DFT results

Task: estimate the a hydrogen-like model (on r²SCAN+rVV10's band mass) result for interstitial Al in Hg2CdTe2Se [Cmc21] (remark: a hydrogen-like estimate).
Answer: EC − ED 0.00 eV and deepest defect transition level, from the nearer of the VBM and CBM 0.03 eV

Task: estimate the r²SCAN, against HSE06's band edges result for interstitial H in BaPt4As6 [C2/c].
Answer: EC − ED 0.03 eV, deepest defect transition level, from the nearer of the VBM and CBM 0.03 eV and H⁺ interstitial formation energy at the valence band edge 1.11 eV

Task: estimate the r²SCANh result for Ba12Sr4PtTi15O48 [Cm].
Answer: average volume per atom 13 Å³/atom

Q: What does r²SCAN+rVV10 give for Mn3FeGe2 [Ibam]?
A: The ρ is 7.06 g/cm3, the energy above the lowest-energy combination of other phases is 17 meV/atom, the energy of cohesion is 4.08 eV per atom and the density of states at the Fermi energy is 0.73 per eV per atom.

Q: What does r²SCAN+rVV10 give for PbSb₂Te₄ [R-3m]?
A: The B0 is 33 GPa.

Task: estimate the DFT-r2SCAN result for Y₄O₄S₃(100) [Amm2].
Answer: surface energy 1.1 J/m²

Task: estimate the DFT-r2SCAN result for the (100) face of Li₄Ag₄In intermetallic [I4/mmm].
Answer: surface energy 0.7 J/m²

Task: estimate the DFT-r2SCAN result for n = 2 Ruddlesden–Popper Sr₃Ti₂O₇(001).
Answer: VBM depth below vacuum 4.0 eV

Task: estimate the DFT-r2SCAN result for Sr₈Hf₈O₂₃(CO) [Pm] (treated as non-magnetic).
Answer: average volume per atom 14 Å³/atom

Task: estimate the DFT-r2SCAN result for HP-cesium pentaborate(100) (remark: on (100), next to B and O).
Answer: energy barrier for H₂ dissociation from the molecularly adsorbed state (r²SCAN) 1.05 eV, DFT-r2SCAN reaction barrier for H₂ dissociation starting from the free molecule and clean surface 0.977 eV and r2SCAN transition-state energy for H₂ dissociation 0.98 eV

Task: estimate the r²SCAN+rVV10 result for the (0001) face of rubidium cerium telluride (RbCeTe₂) [R-3m].
Answer: surface energy 0.5 J/m²

Q: What does DFT-r2SCAN give for Pd2Cu2H [P4/mmm] (remark: with most of the surface rearranged)?
A: The relative area of the {001} form in the equilibrium morphology is 0.4 %.

Task: estimate the r²SCAN+U result for Mg7Ni16SnO32 [I-42m].
Answer: ρ 5.09 g/cm3, energy above the lowest-energy combination of other phases 64 meV/atom and density of states at the Fermi energy 0.19 per eV per atom

Task: estimate the RPBE against the same mixture relaxed again result for CaTaN2 [R-3m] (compare: mixture).
Answer: E_RPBE(compound) − E_RPBE(competing-phase mixture) 65 meV/atom

Task: estimate the the study of doping limits (r²SCAN, against HSE06's band edges) result for NaBa₄Sb₃O₁₂ [Im-3m].
Answer: upper limit of the Fermi level under n-type doping, measured down from the CBM -0.49 eV and p-type doping limit above the VBM 1.24 eV

Q: What does DFT-r2SCAN give for LAMOX(010) [P1]?
A: The surface energy is 0.5 J/m².